Formula, Method, Remark, Thermodynamic threshold (T = 0 K) [eV]
gas-phase dissociative electron attachment e⁻ + AsEt2 → AsEt + C2H5⁻, B2GP-PLYP-D3(BJ)//ωB97X-D3(BJ), not checked against measurements, 2.71